First-principles data

r²SCAN+rVV10 predicts that a top Pd atom (originally bonded to 4 Cl) carrying 1 PEt3 on α-PdCl₂ (110) (A = 1.55 nm² per surface cell) has a Bader charge of the Pd atom of 0.47 e, a total Bader charge of the ligands of 0.63 e, an outward displacement of the Pd atom of 1.07 Å, a length of the Pd atom's shortest bond to the surface of 2.34 Å and a number of the Pd atom's remaining bonds to the surface of 3.
r²SCAN+rVV10 predicts that Pd_Al in Al₂SbAs in #115 (chemically ordered alloy) has a Bader charge of the Pd atom (defect charge +1) of -0.20 e and a Bader charge of the Pd atom (defect charge 0) of -0.23 e.
r2SCAN predicts that Pd_Ti in rhombohedral barium titanate in #160 (remark: this charge state isn't settled) has a Bader charge of the Pd atom (defect charge +2) of 1.51 e.